Calculated properties

Crystal	Space group	Functional	Remark	Result
Sn$_{3}$HfS$_{3}$Se$_{5}$	#156	rVV10	-	enthalpy of formation -0.63 eV atom⁻¹
NbTi$_{3}$Hf$_{2}$N$_{6}$	#187	DFT-PBEsol	without LO-TO splitting	highest-frequency Γ mode without LO–TO splitting 689 cm-1